Simulation summary

Calculations on Sr₁₆Nb₈PO₂₄N₇ [P2/m] with DFT (r2SCAN) yield a formation energy per atom of -2.63 eV atom⁻¹.
With r²SCAN+rVV10, we obtain for a (30-31)-oriented HfP surface [P-6m2] a specific surface energy of 1.93 J/m^2.
Calculations on HfNiSi [Pnma] with DFT (r2SCAN) yield a volume of 14.4 A^3/atom.
Calculations on Zr₂TcAu [Fm-3m] with DFT (r2SCAN) yield a ρ_calc of 10.56 g cm⁻³, an energy relative to the most stable decomposition products of 114 meV per atom, an E_coh of 5.70 eV atom⁻¹ and a density of states at the Fermi level of 0.82 per eV per atom.